Calculated properties

Compound  Space group  Functional  Formation energy [eV/atom]
MnZn₇  Fm-3m  r²SCAN  0.0